Calculated properties

ordered Mg₀.₅Cd₀.₅S (No. 115), bands: hse06, direction: fastest, kelvin: 300, field: 100, length: 50; ensemble Monte Carlo (on r²SCAN's valleys corrected by HSE06); mean velocity of electrons over their first 50 nm at 100 kV/cm 1.61 10⁷ cm/s; electron mobility along the field by Monte Carlo 300 cm²/(V s)
alpha-gallium sesquioxide, bands: hse06, direction: fastest, kelvin: 300, field: 100, length: 50; ensemble Monte Carlo (on r²SCAN's valleys corrected by HSE06); mean velocity of electrons over their first 50 nm at 100 kV/cm 1.37 10⁷ cm/s; electron mobility along the field by Monte Carlo 380 cm²/(V s)